Simulation summary

Formula, Space group, Case, Functional, Result
BaCaCu₂Si₂, "P3̄m1, No. 164", "neutral antisite Si on the Cu sublattice, calculated in a cell of 24 atoms", r²SCAN, density of states within about 0.4 eV of the Fermi energy 0.471 states/eV per atom
WMo₂Pt, "Amm2, No. 38", -, r²SCAN, unit-cell parameter a 3.971 Å; b 7.883 Å; length of lattice vector c 7.925 Å